Q: What does r2SCAN meta-GGA give for intermetallic HfNiCu₂(010) surface (space group Pmmn) (spin polarization neglected)?
A: The WF is 4.55 eV.

Task: estimate the r2SCAN meta-GGA result for intermetallic FeGa₂(111) surface (space group P4/mmm).
Answer: WF 4.45 eV

Task: estimate the r²SCAN+D4 result for La₆(OH)As₅F(001) surface (space group P2/m).
Answer: WF 1.56 eV

Q: What does r2SCAN meta-GGA give for MgSiB₂(102) surface (space group P4₂/mmc)?
A: The WF is 3.72 eV.